DFT results

| Crystal | Case | Theory | Remark | Highest harmonic vibrational frequency of the defect atoms (host fixed) [cm⁻¹] | Bader charge on that Cl atom [e] |
|---|---|---|---|---|---|
| chlorine-on-oxygen substitutional defect in InGaZnO<sub>4</sub> (amorphous, low density, 5.24 g/cm³) | charge -1, as a chloride ion, with two electrons trapped near it, with Cl bonded to Ga at 2.24 Å, In at 2.77 Å | DFT-r2SCAN | a learned potential made the glass; in a larger cell the conduction band may take its electrons | 330 | -0.68 |